Simulation summary

- vanadium on Zr's site in free-standing monolayer 1T-ZrS2: HSE06 (remark: such sites, shapes and spins missed their lab check) overall spin moment when the charge is +2 1 Bohr magnetons, d(V–S) to the nearest neighbour at q = +2 2.17 Å, Bader charge of the V atom in charge state +2 1.65 e, overall spin moment when the charge is +1 2 Bohr magnetons, d(V–S) to the nearest neighbour at q = +1 2.31 Å, Bader charge of the V atom in charge state +1 1.53 e
- diamond cubic Si, substitutional scandium impurity, q = +1, Sc relaxed off-site, no electron–phonon scattering, defect density 1e20 cm⁻³: r2SCAN + T-matrix and Boltzmann transport (remark: this method missed its lab check on dopants that give free carriers; rough, as its electronic state depends on the k-points; rough, as an atom is too loosely held to be harmonic; sensitive to a small gap between the defect's levels) mean phonon-defect scattering rate τ⁻¹ at a frequency of 1 THz 0.76 ns⁻¹, mean phonon-defect scattering rate τ⁻¹ at a frequency of 1.5 THz 18 ns⁻¹, mean phonon-defect scattering rate τ⁻¹ at a frequency of 2 THz 110 ns⁻¹, mean phonon-defect scattering rate τ⁻¹ at a frequency of 3 THz 83 ns⁻¹, mean phonon-defect scattering rate τ⁻¹ at a frequency of 4 THz 180 ns⁻¹, mean phonon-defect scattering rate τ⁻¹ at a frequency of 6 THz 150 ns⁻¹
- F_O in a-In₂O₃: r2SCAN (remark: a learned potential made the glass; not checked against measurements; the sites that gave a value needn't be typical) RMS deviation of the O vacancy filling reaction energy from its site average (source ½F₂, q = 0 unfilled and +1 filled, electron chemical potential at the CBM) 0.24 eV, RMS deviation of the O vacancy filling reaction energy from its site average (source ½F₂, q = +2 unfilled and +1 filled, electron chemical potential at the CBM) 0.50 eV
- pair of neutral P and Sc atoms in vacuum, lowest electronic state found, classical scattering, repulsive part of the potential, vs. center-of-mass energy: scalar-relativistic r2SCAN (remark: not checked against measurements) momentum-transfer cross section at 100 eV 3.25 Å², momentum-transfer cross section at 300 eV 1.90 Å², momentum-transfer cross section at 1000 eV 0.839 Å², momentum-transfer cross section at 3000 eV 0.369 Å²
- substitutional tungsten (W_Ga) near the interface in an amorphous HfO₂-on-InGa₃Zn₂O₈ stack, both layers amorphous, at a depth of 1.5 Å in amorphous InGa₃Zn₂O₈ from interface 1: TASK (remark: one site in one model; shallow levels aren't counted; includes a wider rearrangement of the stack) equilibrium trap charge state with E_F at E_v of a-InGa₃Zn₂O₈ 3 e, equilibrium defect charge in the n-type limit, E_F = E_C of amorphous InGa₃Zn₂O₈ 2 e
- bare monoclinic HfO2(-111), surface Hf atom (bonded to 6 O, and to O of the adsorbate; 1.3 Å below the adsorbate-free surface's top heavy atom) beside intact adsorbed iPrOH, coverage 0.76 per nm²: PBEsol ΔSCF on r2SCAN+rVV10 geometries (remark: its lab check passed, but had no case like this; its calibration, in a metal, may not carry over; less sure for a transition metal in a compound) Hf 4f7/2 XPS peak position on a binding-energy scale zeroed at the adsorbate-free surface's vacuum level and calibrated with one measured line 21.28 eV
- monoclinic ordered Hf₀.₅Zr₀.₅O₂ (Pc), oxygen self-interstitial neighboring hydrogen at an interstitial site, polar orthorhombic phase, Hf and Zr in alternate (001) planes, charge 0, spin 1/2, about C1 symmetry, nucleus: O with 1 H at 0.99 Å, 1 Hf at 2.14 Å and 2 Zr at 2.22 to 2.39 Å, part of the defect, 2.3 Å from the atom with the most spin: r2SCAN on HSE06 geometries (remark: this charge is never the stable one; in a test radical the isotropic part was over 25% off the all-electron value) Fermi contact hyperfine coupling a_iso of ¹⁷O -11.2 MHz, ¹⁷O anisotropic hfi parameter (A∥ − a)/2 -3.54 MHz
- amorphous In-Ga-Zn oxide (In:Ga:Zn = 2:1:2), hydroxyl's O at an O vacancy holding two H (charge +2): r2SCAN (remark: such values missed their lab check; a learned potential made the glass; some sites aren't minima in HSE06) mean magnitude of the ¹⁷O quadrupolar coupling constant C_Q over 4 sites 4.34 MHz, ¹⁷O NMR quadrupolar coupling magnitude abs(C_Q), lowest of 4 sites 3.42 MHz, highest absolute value of C_Q(¹⁷O) across 4 sites 4.97 MHz, site-to-site variation in the absolute ¹⁷O quadrupole coupling constant C_Q (1σ, 4 sites) 0.67 MHz
- AlN (P6₃mc), ordered substitutional alloy with Ge occupying 1/8 of the Al sites, wurtzite, charge-neutral Al₇GeN₈ supercell, space group P3m1: RPBE average lattice constant a (per host unit cell) 3.175 Å, average c-axis length normalized to the host unit cell 5.139 Å
- gas-phase dissociation Ti(vinyl)(OMe)3⁺ → Ti(vinyl)(OMe)2⁺ (rearranged) + OCH3: ωB97M-V//ωB97X-D3(BJ) (remark: not checked against measurements) energy of dissociation at 0 K 2.47 eV
- bare W(110), reaction Hf(NMe2)4 → C8H23HfN4* + H* (by C-H scission; Hf(NMe2)4 = tetrakis(dimethylamido)hafnium) at a full inhibitor layer of butanethiol (bound by BuSH → C4H9* + S* + ½ H2; 2.7 per nm²), less one molecule per cell,, 1.48 nm² cell, gas at 10 Pa: transition-state theory on optB88-vdW//r2SCAN+rVV10 (remark: not checked against measurements; an unconfirmed saddle; assumes that the H is carried off; with estimated vibrations) log10 of the net rate per site in s⁻¹ at 150 °C, ignoring competing reactions 3.1, log10 of the net rate per site in s⁻¹ at 250 °C, ignoring competing reactions 1.2, log10 of the net rate per site in s⁻¹ at 350 °C, ignoring competing reactions 0.0
- aqueous conversion of [Ni(C2H2O2S)(H2O)4] (octahedral, triplet, ligand bound by 1 carboxyl O and 1 thiol S) to [Ni(C2H2O2S)(H2O)3] (trigonal bipyramidal, triplet, ligand bound by 1 carboxyl O and 1 thiol S), balanced by liquid water; ligand, in any protonation state: thioglycolate: ωB97M-V/SMD//B3LYP-D4 with no outer waters (remark: not checked against measurements) ΔG°(25 °C) 4.2 kJ mol⁻¹
- Si₀.₅Ge₀.₅(100)-(2×1):H (one H per dimer atom), etch step (*Ge)2(*SiH)GeH + F(g) → (*Ge)2(*SiH)Ge• + HF(g) (F• taking H), 1.22 nm² surface cell: HSE06-D3(BJ)//r2SCAN+rVV10 (remark: this method missed its lab check on barriers; no saddle was found; one random arrangement of the alloy; semilocal DFT tends to lower or remove radicals' barriers) overall E_a (max. rise from any state to a later one, incl. desorption) 0.20 eV
- hexagonal BeO (P6₃mc), (0001) I2 intrinsic stacking fault, 3% compressive strain normal to the plane, including the work done against the constant normal stress: PBEsol on r2SCAN geometries −eΔφ across the fault, going toward the cation face (φ = electrostatic potential) -0.373 eV
- atomic O adlayer on Si-terminated tetragonal WSi₂(112), surface cell area 1.24 nm²: optB88-vdW//rev-vdW-DF2 (remark: not checked against measurements; the surface itself rearranges; may be far too high, as forms that rebuild the surface were set aside) average formation energy per adsorbed species at 12.1 per square nanometre, relative to O₂ in the gas phase -3.89 eV, average formation energy per adsorbed species at 12.9 per square nanometre, relative to O₂ in the gas phase -3.88 eV, average formation energy per adsorbed species at 14.5 per square nanometre, relative to O₂ in the gas phase -3.82 eV, average formation energy per adsorbed species at 16.1 per square nanometre, relative to O₂ in the gas phase -3.77 eV
- pristine Mo(110), reaction C4H10O3P* → C4H10O2P* + O* at a full inhibitor layer of butylphosphonic acid (bound by BuPO3H2 → PC4H10O3* + ½ H2; 5.9 per nm²), 1.54 nm² supercell: RPBE//r2SCAN+rVV10 (remark: r2SCAN+rVV10 missed its lab check on layers' densities and losses; a structure isn't fully relaxed; other bonds change too) kinetic barrier 1.45 eV
- a shorted capacitor of wurtzite Al0.67Sc0.33N (0001) between Al(111) electrodes, 8 cation planes thick, ordered alloy with zigzag chains of the rarer cation, fcc Al strained to fit the film, abrupt single-domain model, with 1/3 O added for each outermost cation at its top interface, polarized away from the top interface: RPBE on r2SCAN+rVV10 geometries (remark: not checked against measurements; an electrode reconstructed; an electrode reconstructed in the reference capacitor; includes any change in the interface's reconstruction) uncorrected change in energy on oxygen uptake by the stoichiometric interface, with O₂ at 0 K as reference -3.86 eV per O added
- homogeneous gas-phase protolytic reaction between TaBr₅ and HI producing TaBr₄I and HBr: r2SCAN-D4//ωB97X-D3(BJ) (remark: the same calculation in ωB97M-V missed its lab check on activation energies; the saddle lies below the separated products) ΔH‡(298 K) relative to separated reactants on the singlet surface 12.4 kJ mol⁻¹
- amorphous In-Zn-O with In:Zn = 1:3, Zn atom (bonded to 4 O; to 5 O without the defect; 3.02 Å from the defect) at an O vacancy holding two H (charge +2; as one H on metal and a hydroxyl; the missing O was bonded to 1 In and 3 Zn; nearest metals Zn at 1.9 Å, Zn at 1.9 Å, In at 2.4 Å, Zn at 2.5 Å and Zn at 3.0 Å): LAK on r2SCAN geometries (remark: such values missed their lab check; a learned potential made the glass) C_Q (e²qQ/h) of ⁶⁷Zn 17.8 MHz
- dehydrated a-SiO₂ surface carrying free OH groups (1.4 per nm²) alongside strained, exposed Si atoms, Hf atom (in Cl3Hf; bonded to 3 Cl, and to O of the surface) of the adsorbed product of the step O-H* + HfCl4 → O-HfCl3* + HCl, coverage 0.69 × 10¹⁴ cm⁻²: HSE06 ΔSCF on r2SCAN+rVV10 geometries (remark: not checked against measurements; one small patch, and a learned potential made the glass; the surface is metastable, as it has a lower form; the product may have lower forms; less sure for a transition metal in a compound) ΔE_B(Hf 4f7/2) relative to Hf bound to 4 Cl in HfCl₄(g) -0.89 eV
- 4H-SiC, carbon vacancy neighboring a silicon-on-carbon antisite, 4H polytype, charge +1, spin 1/2, on the quasi-cubic site of C and the quasi-cubic site of C, about C1 symmetry, nucleus: Si with 3 C at 1.85 to 1.89 Å, 3.2 Å from the atom with the most spin: PBEsol on HSE06 geometries spin density integrated over the atom's Voronoi cell 0.142 electrons
- cubic rocksalt (B1) AlN with calcium and zirconium substituting 12.5% and 12.5% of the cations, respectively, zero external stress, random alloy modelled by one Al₃₆Ca₆Zr₆N₄₈ SQS: PBEsol (remark: the same calculation in r2SCAN+rVV10 missed its lab check) E − E_wz 163.9 meV per formula unit
- pair of neutral Ga and Mo atoms in vacuum, lowest electronic state found, relative to the separated-atom limit: scalar-relativistic LDA (remark: not checked against measurements) interaction energy at a separation of 1.3 Å 36.67 eV, interaction energy at a separation of 1.4 Å 23.00 eV, interaction energy at a separation of 1.5 Å 14.11 eV, interaction energy at a separation of 1.6 Å 8.308 eV, interaction energy at a separation of 1.8 Å 2.137 eV, interaction energy at a separation of 2 Å -0.384 eV
- amorphous In-Ga-O with In:Ga = 1:2, O atom (bonded to 3 Ga; 3.08 Å from the defect) at an O vacancy (charge +2; the missing O was bonded to 1 In and 2 Ga; nearest metals Ga at 1.7 Å, Ga at 1.9 Å, In at 2.2 Å, In at 3.2 Å and Ga at 3.5 Å): LAK on r2SCAN geometries (remark: such values missed their lab check; a learned potential made the glass) ¹⁷O quadrupole coupling C_Q (eQV_zz/h) 5.86 MHz